compound	symmetry	case	experiment	method	remark	electron affinity [eV]
Mg2SnO4	Pbam	(100) surface, 5.2 Å film	-	PBEsol+D3	-	4.47
In4GaP2As3	Imm2	(100) face, 8.5 Å thick layer	-	PBE	-	4.09
TiSnSe4	Imma	(110) surface, 10.4 Å film	-	PBE	-	5.20
PdPtCl4	-	two-dimensional (2D) nanosheet	-	PBEsol	doubtful	4.98
HgZn3S4	Cm	(010) surface, 5.9 Å film	-	PBE	-	3.99
orthorhombic zinc germanium dinitride	-	(100) face, 8.2 Å thick layer	-	PBEsol	-	4.40
scheelite-type zirconium orthosilicate	-	(001) face, 5.3 Å thick layer	-	HSE06@PBE	-	2.50
PtPdSe2S2	Pc	two-dimensional (2D) nanosheet, 2 monolayers	-	HSE06@PBE	-	4.03
corundum-type indium sesquioxide	-	(0001) face, 14.6 Å thick layer	In2O3 (Ia-3): electron affinity = 4.5 eV	HSE06@PBE	-	4.90
hafnium dioxide	P4_2/nmc	(100) face, 3.6 Å thick layer	HfO2 (phase not stated): electron affinity = 2.7 eV	revPBE	-	1.84
titania	P3_121	(10-11) face, 7.8 Å thick layer	TiO2 (phase not stated): electron affinity = 4.2 eV (approximate, solar cell photoanode)	PBEsol	-	4.50
TaNbAsP	Imm2	(010) face, 3.4 Å thick layer	-	PBE	-	4.83